DFT results

Q: What does DFT (PBE) give for N substituting for O (next to 3 Rh) in RhIrO4 [Pmn21] (6.25% N)?
A: The mean density of states in a window of roughly ±0.4 eV centred on E<sub>F</sub> is 0.476 states/eV per atom.

Q: What does DFT (PBE) give for a neutral Mo vacancy (site 1 of 2) in NbMoN2 [P3m1] (32-atom cell, from the pure elements)?
A: The ΔE<sub>f</sub> is 2.23 eV.